Simulation summary

DFT (PBEsol) predicts that Fe$_{2}$Rh$_{3}$Au$_{3}$Al$_{4}$ in I4/mmm, No. 139 (remark: doubtful: the cell and its end members may not have kept one structure) has an energy of mixing from FeRh3Al2 and FeAu3Al2 in the P4/mmm structure of 30.45 meV/atom.